Compound  Space group  System  Method  Frequency of the lowest Γ-point optical mode (negative values denote imaginary frequencies) [cm^-1]
monoclinic Cd6TeS5  Cm, monoclinic  -  r2SCAN+D3(BJ)  29.92
monoclinic Cu2CaSnSe3S  Cm, monoclinic  -  r²SCAN  44.13
chalcostibite CuSbS2  Pnma, orthorhombic  uniaxial strain ε = -2.4% along [010]  MACE-MPA-0 (machine-learned potential)  31.47
orthorhombic Si2ZrTiO8  Cmm2, orthorhombic  -  GGA-PBEsol  -85.08